Crystal; Space group; System; Functional; Remark; Isotropic ⁴⁵Sc hyperfine coupling constant A_iso [MHz]; Axial anisotropic part b of the scandium-45 hyperfine tensor (A∥ = a + 2b) [MHz]
monoclinic ZrO₂; No. 14; Sc(Zr) defect, charge +1, spin 1, about C1 symmetry, nucleus: Sc with 7 O at 2.10 to 2.22 Å, part of the defect, 2.16 Å from the atom with the most spin; r2SCAN on HSE06 geometries; "transition-metal guests' couplings missed their lab check; a lower, rearranged state exists"; -13.9; 0.46